Calculated properties

Formula	System	Functional	Remark	Theoretical mean energy of the minority-spin C p level in the gap (above the valence band edge) [eV]	Theoretical bottom of the minority-spin C p level in the gap (above the valence band edge) [eV]	Theoretical top of the minority-spin C p level in the gap (above the valence band edge) [eV]	Filling of the minority-spin C p level in the gap [%]	Share on C of the minority-spin C p level in the gap [%]
InP (F-43m) with C on 3.12% of the In sites (6.1×10²⁰ cm⁻³)	periodic array of neutral dopants, at the undoped r2SCAN+rVV10 lattice, site symmetry 3m, no spin-orbit coupling	LAK on r²SCAN geometries	not checked against measurements; another form is close in energy, and other methods may prefer it	1.38	1.34	1.42	0.0	29